With r2SCAN+rVV10, we obtain for the reaction Hf(OtBu)4 → Hf(OtBu)3* + OtBu* (Hf(OtBu)4 = tetrakis(tert-butoxo)hafnium) on O-precovered Ru(0001) (θ = 0.25 ML, hcp hollows, 2×2 structure) (cell footprint 1.76 nm²) (remark: the saddle covers only part of the step; the saddle may be that of another motion) a q_Bader of the reacting Ru atom at the transition state of 0.30 e, a q_Bader of the reacting Hf atom at the transition state of 2.57 e and a q_Bader of the reacting O atom at the transition state of -1.07 e.